non-polar orthorhombic HfO₂ (space group Pbcn) co-doped with 6.25 cat.% Al and 3.12 cat.% Mo, zero stress, one Hf₂₉Al₂MoO₆₄ special quasirandom structure (SQS) | r²SCAN+rVV10 | mean Bader charge of Al 2.60 e | mean Bader charge of Hf 2.73 e | mean Bader charge of Mo 2.91 e | mean Bader charge of O -1.37 e
Zn/O co-substituted B1-AlN (Zn on 4.17% of cation sites, O on 4.17% of anion sites), zero stress, one Al₄₆Zn₂N₄₆O₂ special quasirandom structure (SQS) | r²SCAN+rVV10 | mean Bader charge of Al 2.55 e | mean Bader charge of Zn 1.22 e | mean Bader charge of N -2.52 e | mean Bader charge of O -1.76 e
strontium and zirconium co-doped AlN, rocksalt phase, at 8.33% and 8.33% of the cation sites, respectively, zero stress, one Al₄₀Sr₄Zr₄N₄₈ special quasirandom structure (SQS) | r²SCAN+rVV10 | mean Bader charge of Al 2.52 e | mean Bader charge of Zr 2.36 e | mean Bader charge of Sr 1.38 e | mean Bader charge of N -2.41 e
non-polar orthorhombic HfO₂ (space group Pbcn) co-doped with 6.25 cat.% Al and 3.12 cat.% W, zero stress, one Hf₂₉Al₂WO₆₄ special quasirandom structure (SQS) | r²SCAN+rVV10 | mean Bader charge of Al 2.61 e | mean Bader charge of Hf 2.73 e | mean Bader charge of W 3.18 e | mean Bader charge of O -1.37 e
Sb-substituted AlN in the layered hexagonal phase, kept flat, with Sb at 8.33% cation-site occupancy, zero stress, one Al₄₄Sb₄N₄₈ special quasirandom structure (SQS) | r²SCAN+rVV10 | mean Bader charge of Al 2.52 e | mean Bader charge of Sb 1.56 e | mean Bader charge of N -2.44 e